tetragonal titanium trialuminide (I4/mmm, #139), dissolved Ge, rich limits from the elemental reference phases or the onset of spontaneous vacancy formation, neglecting secondary compound phases by DFT (r2SCAN) (remark: this method missed its lab check; this route is in doubt) → equilibrium activation energy of diffusion by Al vacancies, from its most stable site (Ti-rich) 2.93 eV, equilibrium activation energy of diffusion by Al vacancies, from its most stable site (Al-rich) 3.51 eV
cubic nickel monoaluminide (Pm-3m, #221), dissolved Pt, rich limits from the elemental reference phases or the onset of spontaneous vacancy formation, neglecting secondary compound phases by RPBE on r2SCAN geometries (remark: the same calculation in r2SCAN missed its lab check; this route is in doubt) → equilibrium activation energy of diffusion by Al vacancies, from its most stable site (Ni-rich) 2.49 eV, equilibrium activation energy of diffusion by Al vacancies, from its most stable site (Al-rich) 5.51 eV
cubic scandium trialuminide (Pm-3m, #221), dissolved Ti, rich limits from the elemental reference phases or the onset of spontaneous vacancy formation, neglecting secondary compound phases by optB86b-vdW on r2SCAN geometries (remark: the same calculation in r2SCAN missed its lab check; this route is in doubt) → equilibrium activation energy of diffusion by Al vacancies, from its most stable site (Al-rich) 4.74 eV, equilibrium activation energy of diffusion by Al vacancies, from its most stable site (Sc-rich) 1.90 eV
tetragonal copper dialuminide (I4/mcm, #140), dissolved Zr, rich limits from the elemental reference phases or the onset of spontaneous vacancy formation, neglecting secondary compound phases by PBEsol on r2SCAN geometries (remark: the same calculation in r2SCAN missed its lab check; this route is in doubt) → equilibrium activation energy of diffusion by Al vacancies, from its most stable site (Cu-rich) 1.88 eV, equilibrium activation energy of diffusion by Al vacancies, from its most stable site (Al-rich) 2.15 eV